Calculated properties

r2SCAN, from the optical spectrum run on orthorhombic HgHo2Pb3 (space group Cmmm) finished: plasma energy of the free electrons = 5.15 eV
r2SCAN+rVV10 run on Sr2AlNbO6 (space group Fm-3m) finished: calculated least direct gap = 3.50 eV
r2SCAN+U run on spinel GeNi2O4 finished: free path beyond which half of the heat is carried at 300 K by the Boltzmann equation in r2SCAN+U = 180.2 nm, share of the heat-carrying phonons' scattering that is by four-phonon collisions at 300 K by the Boltzmann equation in r2SCAN+U = 4.0 %
r2SCAN+rVV10 run on La3ScO6 (space group R-3) finished: energy of formation = -3.77 eV/atom
phonons alone in r2SCAN, at 300 K run on orthorhombic BNTi2 (space group Cmcm) finished: mean free path of electrons at 300 K = 6.5 nm, phonon-limited resistivity at 300 K = 28.42 μΩ cm
DFT-r2SCAN run on orthorhombic Au2BaMg5(1 0 0) (space group Immm) finished: work function = 3.29 eV
DFT-r2SCAN run on orthorhombic BaPd2Sn(0 1 1) (space group Pnma) finished: work function = 1.89 eV
anisotropic Eliashberg theory in r2SCAN run on tetragonal O2Sc2Zn (space group I4/mmm) finished: superconducting temperature by anisotropic Eliashberg theory in r2SCAN, with any correction for spin-orbit coupling = 0.0 K
r2SCAN+rVV10 run on monoclinic Pb5S17Sb8(1 1 1) (space group C2/c) finished: surface energy = 0.33 J/m2
DFT-r2SCAN run on La7Rh5 (space group C2/m) finished: energy of formation = -0.70 eV/atom
r2SCAN+rVV10 run on monoclinic BiIn3S6(1 0 0) (space group P21/m) finished: surface energy = 0.37 J/m2
a thermal average over PBEsol's bands (fitted to HSE06's) run on orthorhombic ordered Mg0.75Cd0.25O (space group Cmmm), carriers: electrons finished: electrons' conductivity mass on HSE06's bands = 0.316 mₑ